Calculated properties

When B2 GdCu is calculated with DFT (r2SCAN), the permittivity at 633 nm (ε1) is -4.0 and the permittivity at 633 nm (ε2) is 8.4.
When Nb₁₂Rh₃Ir (Pmmm) is calculated with DFT (r2SCAN), the permittivity at 633 nm (ε1) is -5.4 and the permittivity at 633 nm (ε2) is 37.
We ran DFT (r2SCAN) on Sc₃P₂Te (P6₃/mmc) and found that its permittivity at 633 nm (ε1) is 5.6 and its permittivity at 633 nm (ε2) is 7.6.
We ran DFT (r2SCAN) on CaPd₄Bi (F4̄3m) and found that its permittivity at 633 nm (ε1) is -8.2 and its permittivity at 633 nm (ε2) is 27.
When YCrC₂ (P6₃/mmc) is calculated with DFT (r2SCAN), the permittivity at 633 nm (ε1) is 4.3 and the permittivity at 633 nm (ε2) is 14.
We ran DFT (r2SCAN) on Pd₃CuAl₄ (R3) and found that its permittivity at 633 nm (ε1) is 0.62 and its permittivity at 633 nm (ε2) is 17.
We ran DFT (r2SCAN) on MnPdCuGa (F-43m) and found that its permittivity at 633 nm (ε1) is -8.5 and its permittivity at 633 nm (ε2) is 8.0.
We ran DFT (r2SCAN) on TiVCr (Imma) and found that its permittivity at 633 nm (ε1) is -3.0 and its permittivity at 633 nm (ε2) is 42.
We ran DFT (r2SCAN) on CuAl (Pmmn) and found that its permittivity at 633 nm (ε1) is -11 and its permittivity at 633 nm (ε2) is 35.
We ran DFT (r2SCAN) on MgZnGa2 (Pnma) and found that its permittivity at 633 nm (ε1) is -13 and its permittivity at 633 nm (ε2) is 51.
When La₂YPdPt₂Sn₃ (Amm2) is calculated with DFT (r2SCAN), the permittivity at 633 nm (ε1) is -2.0 and the permittivity at 633 nm (ε2) is 21.
When SrAgGa₂ (R3̄m) is calculated with DFT (r2SCAN), the permittivity at 633 nm (ε1) is -4.6 and the permittivity at 633 nm (ε2) is 9.5.